Simulation summary

Crystal, Case, Method, Remark, "Core-level C 1s binding energy (from the vacuum level of the adsorbate-free surface, calibrated to one measured line) [eV]"
a-SiO2 (4.1 OH/nm²), "C atom (bonded to 3 H and In; C-In 2.18 Å; one of 2 alike) of intact adsorbed InMe3, adsorbed at a surface density of 0.69 × 10¹⁴ per cm²", PBEsol ΔSCF on r²SCAN+rVV10 geometries, "its lab check passed, but had no case like this; one small patch, and a learned potential made the glass; the surface is metastable, as it has a lower form", 289.08